Simulation summary

When Mn-decorated Σ5 (210)[001] symmetric tilt GB in face-centred cubic Rh (1.24 solute atoms/nm²) is calculated with r2SCAN meta-GGA (remark: this method missed its lab check; the functionals disagree on the sign), the solute segregation energy from its most stable site in bulk Rh to the most favourable segregation site (negative for exothermic segregation) is -0.10 eV.